Simulation summary

Crystal; Symmetry; Theory; Frequency of the highest polar LO mode [cm-1]
barium hexafluorostannate (BaSnF6); R-3, rhombohedral; r²SCAN; 602
AsO8VY2; I-4m2, tetragonal; r²SCAN; 953
CaZn2P2; P-3m1; r²SCAN; 342
F6TiTl2; P-3m1, trigonal; r²SCAN; 642
Gd4O12Zr3; P1, triclinic; r²SCAN and HSE06; 708
cobalt ultraphosphate (CoP4O11); P2_1/c, monoclinic; r²SCAN+U and HSE06; 1415
CrLaO6Pt; P-31c, trigonal; r²SCAN and HSE06; 681
BrHORb2; P2_1/m, monoclinic; r²SCAN and r²SCAN+rVV10; 3751
Ge2La6S14Zn; P3, trigonal; r²SCAN; 436
SrMgNiF6; P-31c; r²SCAN+U and HSE06; 541
K3O8P2Sc; P-3, trigonal; r²SCAN; 1182
ordered Hg0.5Zn0.5Se0.5S0.5; R3m, rhombohedral; r²SCAN and r²SCAN+rVV10; 329
ClDyH2O2; P2_1/m, monoclinic; r²SCAN and r²SCAN+rVV10; 3730
Li2TaO3; C2/m; r²SCAN; 739
Ag2O2Sr; I4_1/amd, tetragonal; r²SCAN; 596
Ba2S6Se; P-1, triclinic; r²SCAN and r²SCAN+rVV10; 478
NOSe2Y3; C2/m, monoclinic; r²SCAN; 674
Sr3PbNiO6; R-3c; r²SCAN+U and HSE06; 535
Fe2O6ScSn; P1, triclinic; r²SCAN+U and HSE06; 701
InSe3YZn; Cmcm, orthorhombic; r²SCAN and r²SCAN+rVV10; 244
Y2Ti2O5Se2; I4/mmm; r²SCAN; 1015
FeH8Mg2Sr; P-3m1, trigonal; r²SCAN; 1862
AgGaMg2S4; I-42m, tetragonal; r²SCAN; 410
Cu2F8Sr; C2/m, monoclinic; r²SCAN and r²SCAN+rVV10; 727